Calculated properties

transition-state theory on r2SCAN+rVV10 predicts that the etch step (*O)3SiF + HCl(g) → (*O)2SiClF + *OH (HCl breaking the Si-O back bond; once the site has reacted with 1 HF) on bare α-quartz SiO2(0001), closed by siloxane bridges (1.44 nm² cell) (remark: this method missed its lab check on barriers) has a log₁₀[r(1 Torr, 25 °C)/s⁻¹] for reaction from the gas phase (r per free site) of -17.2, a log₁₀[r(1 Torr, 250 °C)/s⁻¹] for reaction from the gas phase (r per free site) of -8.9, a log₁₀[r(1 Torr, 600 °C)/s⁻¹] for reaction from the gas phase (r per free site) of -4.4, a log₁₀[k(25 °C)/s⁻¹] for reaction from the adsorbed complex of -11.9 and a log₁₀[k(250 °C)/s⁻¹] for reaction from the adsorbed complex of -2.2.
r2SCAN on r2SCAN+rVV10 geometries predicts that a C atom (bonded to N and 4 Ti of the surface) of reacted CF (split into C (on N and Ti) and F (on Ti)) on bare TiN (100) substrate (adsorbed at a surface density of 0.86 × 10¹⁴ per cm²) (remark: other products may be lower) has an atoms-in-molecules (AIM) charge on C in the ground state of -0.21 e, a final-state Bader charge of C, including the core-hole charge of -0.81 e and a ΔN_Bader of the adsorbate (core-hole state minus ground state, overestimates charge transfer) of 1.60.
r2SCAN on HSE06 geometries gives the complex formed by C on the O site and Ti on the Zr site in m-zirconia (charge +1, spin 1/2, on the O site with 3 Zr at a mean 2.09 Å, about C1 symmetry, nucleus: Zr with 6 O at 2.04 to 2.28 Å and 1 C at 2.39 Å, 2.39 Å from the atom with the most spin) (remark: hardly checked against measurements for such a metal; this charge is never the stable one; the isotropic part lacks core polarization; in a test radical the isotropic part was over 25% off the all-electron value) a ⁹¹Zr anisotropic hyperfine coupling constant b (A∥ = a + 2b) of -2.41 MHz.
rev-vdW-DF2 predicts that the band of the scissor of NH2 bonded to Hf and Si (one mode per cell) at the reacting site after the step N-H* + HfCl4 → N-HfCl3* + HCl on Si(100)-(2×1) with coadsorbed NH2 and H (one pair per dimer, all NH2 along one edge of the dimer row) (1.2 nm² per periodic cell) (remark: not checked against measurements; the product may have lower forms) has an IR intensity per cell with the field normal to the surface of 1.4 km/mol.
r2SCAN predicts that the complex formed by Ge on the Si site and Ge on the Si site in beta-silicon nitride (total magnetic moment 1 μB for q = -1 and 0 μB for q = -2, metastable configuration at q = -1) (remark: it has rearranged away from the named sites; one charge is never the lowest (negative U); such barriers missed their lab check, and real ones can be far lower) has a classical barrier to electron trapping by the defect in charge state -1, from configuration-coordinate curves of 0.14 eV, a Marcus electron-capture barrier, q = -1 of 0.28 eV and an Eb (Marcus), hole capture, q = -2 of 0.33 eV.
harmonic transition-state theory on optB88-vdW//rev-vdW-DF2 predicts that the elementary step HCHO* → CH2* + O* on Cl-covered Ir(111) with 7.8 preadsorbed Cl atoms per nm² (slab cell with a surface area of 1.03 nm²) (remark: the same calculation in rev-vdW-DF2 missed its lab check on clean surfaces' barriers; the layer rearranges into a higher form than its reference, and a lower one may exist; an adsorbed state may be short-lived; the barrier may be too high, as the path starts above the reactants' lowest state; the search may have missed a lower arrangement of the layer; a lower path, on which other bonds change too, may exist) has a lg(k_fwd/s⁻¹) at 200 °C of -10.1, a lg(k_fwd/s⁻¹) at 300 °C of -6.1 and a lg(k_fwd/s⁻¹) at 400 °C of -3.3.
harmonic transition-state theory on r2SCAN+rVV10//rev-vdW-DF2 predicts that the reaction W(CH3)6* → W(CH3)5* + CH3* on Si-terminated tetragonal WSi2(112) precovered with 4.8 CH3 per nm² (slab cell with a surface area of 1.24 nm²) (remark: the same calculation in rev-vdW-DF2 missed its lab check on clean surfaces' barriers; the layer rearranges into a higher form than its reference, and a lower one may exist; may be too fast, as any rise to the separated fragments isn't counted) has a lg(k_fwd/s⁻¹) at 200 °C of -0.6, a lg(k_fwd/s⁻¹) at 300 °C of 1.7, a lg(k_fwd/s⁻¹) at 400 °C of 3.3 and a base-10 logarithm of the reaction probability per incident gas molecule at 300 °C, if not blocked by the layer of -12.0.
PBEsol on r2SCAN geometries gives Pt on the N site in niobium nitride (NbN) [P-6m2] (remark: not checked against measurements) a heat of solution of platinum (references: bulk Pt, N2) of 9.35 eV.
r2SCAN gives a freestanding 1.12 nm (110) film of tungsten (W) [Im-3m] (thickness: 5 atomic layers, adsorbate: N (ordered, top side only), coverage: 7 atoms/nm²) a density of states at the Fermi energy per conductor atom of 0.561 states/(eV atom).
G0W0@ωB97X-D3(BJ)//ωB97X-D3(BJ) gives gaseous SiCpF (name: (cyclopentadienyl)fluorosilicon) an ionization energy of occupied level 1, counted from the highest, degenerate levels grouped of 9.2 eV, an ionization energy of occupied level 2, counted from the highest, degenerate levels grouped of 9.6 eV, an ionization energy of occupied level 3, counted from the highest, degenerate levels grouped of 13.5 eV, an ionization energy of occupied level 4, counted from the highest, degenerate levels grouped of 14.0 eV, an ionization energy of occupied level 5, counted from the highest, degenerate levels grouped of 15.0 eV and an ionization energy of occupied level 6, counted from the highest, degenerate levels grouped of 15.2 eV.
LDA predicts that a parallel bilayer of CdI2-type CaBr2 midway between AbC AbC and AbC BcA stacking (stacking sequence read from the bottom up, capital letters denote anions) (remark: not checked against measurements) has a relative energy with respect to AbC AbC stacking of 13.89 meV per unit cell and an interlayer distance between facing atomic planes of 3.140 Å.
CCSD(T)//ωB97X-D3(BJ) gives the gas-phase ligand exchange Al(CH3)2Cl + Si(CH3)3(N(CH3)2) → Al(N(CH3)2)(CH3)Cl + Si(CH3)4 (remark: not checked against measurements) an enthalpy change of the reaction at 298 K of -38.2 kJ/mol.
HSE06-D3(BJ)//r2SCAN+rVV10 gives the etch step (*Ge)(*GeH)2Ge• + CH3F(g) → (*Ge)(*GeH)2GeF + CH3(g) (the dangling bond taking F from CH3F) on H-terminated Ge(110) (one H per surface Ge atom) (A_cell = 1.36 nm²) (remark: this method missed its lab check on barriers; semilocal DFT tends to lower or remove radicals' barriers) an E_act (adsorbed reactants → TS) of 1.21 eV, an energy of the transition state with respect to the infinitely separated reactants of 1.04 eV, an E(TS) − E(adsorbed products) of 1.09 eV and an overall Ea (max. rise from any state to a later one, incl. desorption) of 1.21 eV.
B3LYP-D4/C-PCM predicts that the aqueous cleavage of the Si-C bond of Si(OH)F2-CH2SiH3 (a cluster model of SiC or SiCO) by two HF (3 further explicit waters, etchant at 1 mol/L, its parts already together, associative path) (remark: this method missed its lab check; B3LYP-D4 and ωB97M-V disagree, so the saddle may be misplaced) has a Gibbs free energy increase at 25 °C between the two points that define the ωB97M-V barrier of 166.8 kJ/mol.
HSE06 ΔSCF on r2SCAN+rVV10 geometries gives an F atom (bonded to W; one of 3 alike) of intact adsorbed WF6 on am-HfO2 with a surface F concentration of 6.7 at./nm² (adsorbed at a surface density of 0.84 × 10¹⁴ per cm²) (remark: not checked against measurements; one small patch, and a learned potential made the glass; the surface is metastable, as it has a lower form; a bond of the surface opens) a F 1s binding energy shift relative to F bonded to W in gas-phase WF6 of -2.62 eV.
r2SCAN gives an ordered substitutional alloy with Si occupying 1/16 of the Ru sites in ruthenium (Ru) [P63/mmc] (neutral Ru15Si supercell, space group P-6m2, uniaxial tension along [0001], all other stress components relaxed) (remark: run without spin, though a magnetic state lies lower at the highest stress) a volumetric strain at a tensile strain of 1% of 0.5 %, a volumetric strain at a tensile strain of 2.5% of 1.3 %, a volumetric strain at a tensile strain of 5% of 2.7 %, a volumetric strain at a tensile strain of 7.5% of 4.2 %, a volumetric strain at a tensile strain of 8.8% of 4.9 % and a volumetric strain at a tensile strain of 10% of 5.7 %.
RPBE predicts that PH3 adsorbed on bare Nb(110) (coverage 0.81 per nm², reacted: split into P (on Nb) and 3 × H (on Nb), 3 P-H bonds opened) (remark: the same calculation in r2SCAN+rVV10 missed its lab check; other products may be lower) has an adsorption energy with surface reaction, referenced to the gas-phase molecule (exothermic negative) of -3.72 eV.
TASK on r2SCAN+rVV10 geometries predicts that a shorted capacitor of polar (Pca21) HfO2 (111) between Ru(0001) electrodes (6 cation planes thick, hcp Ru strained to fit the film, abrupt single-domain model, polarization counted from cubic fluorite, with 1/2 N added for each outermost cation at its top interface, polarized away from the top interface) (remark: not checked against measurements) has a top-interface n-type SBH change from its stoichiometric value of 0.42 eV.
r2SCAN gives the B_Si–H complex near the Si(001)/SiO2 interface (7.8 Å deep in Si, measured from interface 1) (remark: one site in one model; one charge is only metastable; the same calculation in HSE06 missed its lab check) a thermodynamic transition level ε(0/-1) relative to the Si valence band maximum of 1.02 eV.
PBEsol ΔSCF on HSE06 geometries gives an Al atom (bonded to 1 H at 1.65 Å and 3 O at 1.71 to 1.74 Å; bonded to the added H; 2.3 Å into the amorphous Al2O3 from the interface) at an O vacancy with added 2 H (charge +2; 3.0 Å into the amorphous Al2O3 from the interface) in a stack of a-Al2O3 on a-SiO2 (remark: atoms' shifts narrowly missed their lab check; one small model of the interface; the frozen core made Al's shifts 12% off in test molecules) an Al 2p core-level shift with respect to the mean binding energy in the interior of a-Al2O3 without the defect of 0.45 eV, an initial-state Al 2p CLS vs. the mean line of the defect-free a-Al2O3 interior of 0.52 eV and a screening contribution to the Al 2p binding-energy shift with respect to the average inside the a-Al2O3 without the defect of -0.07 eV.
r2SCAN predicts that the complex formed by a B-on-N antisite and Si on the B site in hexagonal boron nitride (-1 charge state, lattice parameters fixed at experimental values) has a net atomic charge from Bader analysis for one B atom 3.1 Å from the center of the defect of 2.21 e, a net atomic charge from Bader analysis for one B atom 3.3 Å from the center of the defect of 2.21 e and an average Bader charge of 2 B atoms 3.6 Å from the defect center of 2.22 e.
PBE0-D3(BJ)/SMD//B3LYP-D4 predicts that the Ge wet-etch step modeled by Ge-Ge cleavage of the Ge(OH)2F-GeH3 cluster with F⁻(aq) (associative pathway, 3 additional explicit waters, etchant concentration 1 mol/L) (remark: this method missed its lab check; the change with temperature is unreliable; B3LYP-D4 and ωB97M-V disagree, so the saddle may be misplaced; a lower path may exist; ωB97M-V's barriers for Ge and SiGe are far above those from measured etch rates) has a log10 of the pseudo-first-order Eyring rate constant per bond in s⁻¹ at 80 °C and 1 mol/L etchant of -10.5.
RPBE gives a regular Si-O bond near the interface of SiO2 on Si0.75Ge0.25(001) strained to Si (0.8 Å into the amorphous SiO2 from interface 1, total charge 0, reaction: Si-O + NH3 → Si-NH2 + H-O) (remark: one path at one site in one model; may include a change elsewhere in the stack; not checked against measurements) an initial-state energy on the reaction path, measured from the bare neutral site and isolated NH3 of 1.06 eV, a saddle-point energy relative to the neutral site and NH3 at infinite separation of 3.29 eV and an energy of the final state with respect to the neutral site plus free NH3 of 2.97 eV.
rev-vdW-DF2//r2SCAN+rVV10 predicts that the removal of one surface atom as GaF3(g) on GaN(0001) with three F for every four top Ga atoms, after adsorption of 1.9 HF per nm² (1.05 nm² slab cell) (remark: not checked against measurements; a rebuilt layer, which a real surface needn't reach; an upper bound; the polar slab has an unscreened field) has a removal energy at the easiest site found, with any ligands taken from the surface of 4.43 eV.
PBEsol on r2SCAN geometries predicts that Au_Ru in a-Ru50Ti50 (mean of the per-site values) (remark: not checked against measurements; a learned potential made the glass; some hops end in hardly any well; sites were chosen for an easy hop of the host's atom) has an activation barrier for a jump into an adjacent vacant Ru site of 0.42 eV.
rev-vdW-DF2 predicts that Ti6 cluster adsorbed on monolayer MoS2 (most stable configuration found, no reaction with the surface) (remark: the same calculation in r2SCAN+rVV10 missed its lab check; the intact adatom is only metastable; rests on an intact structure that is metastable against reacting with the surface) has an Eb/n relative to isolated adatoms (positive = attractive) of 1.25 eV and an energy required to detach a single atom from the cluster onto the bare surface as an isolated adatom of 1.34 eV.
HSE06 on r2SCAN geometries gives a Zn atom (bonded to 5 O; to 4 O without the defect; 3.07 Å from the defect) at an O vacancy with one H 4.1 Å away (charge -1; as H on metal; the missing O was bonded to 3 In and 1 Ga; the metals nearest to the vacant site are In at 1.6 Å, In at 1.7 Å, In at 2.5 Å, In at 3.3 Å and In at 3.4 Å) in amorphous In-Ga-Zn oxide (In:Ga:Zn = 4:1:1) (remark: such values missed their lab check; a learned potential made the glass; it may ionize in a larger cell; metals trap two of the electrons, and in HSE06 such forms are almost never as stable as charge +1) a ⁶⁷Zn quadrupole coupling constant (C_Q) of -27.7 MHz.
r2SCAN+rVV10 gives one H2 molecule in La2Si2O7 (amorphous) (at one cell's bottleneck, in a ring of 3 La, 2 Si and 5 O atoms, centred 1.97 Å from the nearest atom of the undisturbed glass, closest contact H to O 1.99 Å, at the transition state) (remark: a learned potential made the glass; bonds of the glass change; the barrier is only a lower bound for its path; a lower path may be missing) a highest harmonic eigenfrequency of the guest with the glass immobilised of 4020 1/cm, a 2nd highest guest harmonic frequency in the frozen-host approximation of 790 1/cm, a rigid-host harmonic frequency ω of guest mode 3 (in descending order of frequency) of 630 1/cm, a 4th highest harmonic frequency of the guest (host atoms fixed) of 580 1/cm and a 5th highest harmonic frequency of the guest (host atoms fixed) of 480 1/cm.
ωB97X-D3(BJ) gives the homogeneous gas reaction in which HfH3I and AlH3 swap ligands to yield HfH4 and AlH2I a d(Hf-I) for the reacting bond of reactant 1 of 2.66 Å, a Hf-I Mayer BO (reacting bond, reactant 1) of 1.17, a net charge on the Hf atom in reactant 1 by Hirshfeld partitioning of 0.66 e, a bond distance d(Al–H) (reactant 2, reacting bond) of 1.59 Å, a Mayer bond order in reactant 2 of the Al–H bond involved in the reaction of 0.95 and a Hirshfeld charge of the aluminum atom in the second reactant of 0.49 e.
r2SCAN+rVV10 + harmonic transition-state theory on rescaled rev-vdW-DF2 geometries and vibrations predicts that the inward F diffusion step at the Ti5Si3(0001) surface terminated by Si and Ti (F areal density 2.1 nm⁻², initial state: most stable surface site, final state: most stable subsurface site no deeper than 2.15 Å) (remark: not checked against measurements; the slab may have a lower magnetic state; not fully relaxed) has a log₁₀ rate constant (s⁻¹) at 200 °C of -8.8, a log₁₀ rate constant (s⁻¹) at 300 °C of -5.1 and a log₁₀ rate constant (s⁻¹) at 400 °C of -2.4.
optB86b-vdW on r2SCAN geometries predicts that Mo_i migration in titanium disilicide (TiSi2) [Cmcm] (lattice constants a < c < b) (remark: not checked against measurements) has an activation energy for migration in the [100] direction of 2.13 eV, a migration energy in the (010) plane of 2.15 eV, an Em (3D), upper bound of 3.28 eV and a dissolution energy of Mo at the rate-limiting saddle point (reference: bulk molybdenum) of 5.76 eV.
HSE06 predicts that Ca on Sn's site in rutile SnO2 [P42/mnm] (charge -1, spin 1/2, about Cs symmetry, nucleus: O with 2 Sn at 2.12 to 2.14 Å and 1 Ca at 2.37 Å, with the most spin) has a p-projected spin magnetization within the atom's PAW sphere of 0.709 electrons.